Task: estimate the transition-state theory on r2SCAN+rVV10 result for the reaction Si3H8(g) + H* → Si2H5* + SiH4(g) (exchange with a surface group; the molecule's Si atom gives one of its own H atoms to the leaving group, and takes the surface's) at a surface Si atom at a step's edge on H-covered Si(001)-2×1 with unrebonded SB steps (4.73 nm² cell) (remark: not checked against measurements).
Answer: log10 of the rate coefficient in s⁻¹ for crossing the barrier out of the adsorbed state at 800 °C 4.5 and log10 of the rate coefficient in s⁻¹ for crossing the barrier out of the adsorbed state at 1000 °C 5.7

Q: What does transition-state theory on r2SCAN+rVV10 give for the etch step (*O)2(*S)SiF + HF(g) + H2O(g) → (*O)(*S)SiF2 + *OH + H2O(g) (HF breaking the Si-O back bond, with H2O as the proton's relay; S in place of one of the site's O neighbours) on α-cristobalite SiO2(101) with a single-silanol density of 4.9 × 10^14 cm⁻² (1.63 nm² supercell) (remark: this method missed its lab check on barriers; the products lie above the transition state)?
A: The log10 of the unimolecular rate constant in s⁻¹ at 25 °C, adsorbed state to transition state is -7.9, the log10 of the unimolecular rate constant in s⁻¹ at 250 °C, adsorbed state to transition state is 0.4 and the log10 of the unimolecular rate constant in s⁻¹ at 600 °C, adsorbed state to transition state is 4.8.